Computed values

| Compound | Symmetry | Method | Reuss bulk modulus at 300 K by r2SCAN [GPa] |
|---|---|---|---|
| Sc2MoSi2 | P4/mbm | r2SCAN, Reuss's bound at 300 K | 126.3 |